## Hg5Se4Te (P3m1), under uniaxial strain of -0.5% in the [0001] direction
HSE06 results
computed energy band gap: 0.00 eV

## Mg4Sb2S (I4/mmm)
r2SCAN+SOC results
atomic volume: 23.8 Å^3/atom

## H3PS4 (Cm)
r2SCAN+D3(BJ) results
directional harmonic mean hole mass ⟨1/m_h*⟩⁻¹: 1.544 mₑ

## USi3 (Pm-3m), +0.5% biaxial strain in the (001) plane
r²SCAN results
theoretical density: 8.261 g/cm^3
mean nearest-neighbor separation: 2.836 Å
minimum first-shell coordination distance d_min of U: 2.836 Å
maximum distance from U to its first-shell neighbors: 2.848 Å
strain perpendicular to the (001) plane: -0.306 %
measured: unstrained USi3 (Pm-3m): density 8.12 g/cm³ (X-ray)

## HfLaO6Sb (P312), (11-20) in-plane biaxial strain of -1%
PBEsol results
onset of the high-absorption region (α ≥ 10/μm): 4.291 eV
optical reflectivity at a wavelength of 589 nm: 13.20 %
index of refraction at 589 nm: 2.141
589 nm extinction coefficient: 0.000
index of refraction at 193 nm: 2.639
193 nm extinction coefficient: 0.708

## Ca2F2O (P-3m1)
DSH results
computed energy band gap: 8.79 eV

## CoNi5O8 (F-43m), (111) in-plane biaxial strain of -2%
PBEsol results
remark: doubtful
cell parameter a: 7.990 Å
theoretical density: 6.262 g/cm^3
mean nearest-neighbor separation: 1.872 Å
minimum first-shell coordination distance d_min of Ni: 1.859 Å
maximum distance from Ni to its first-shell neighbors: 1.937 Å
strain perpendicular to the (111) plane: 2.150 %

## C2N2TiW3 (P3m1), at the lattice parameters of CrW3C2N2
PBEsol+DMFT results
maximum dynamically screened moment of a d shell in the paramagnetic state: 0.179 μB
largest instantaneous d-shell magnetic moment: 1.521 μB
quasiparticle mass enhancement 1/Z: 1.118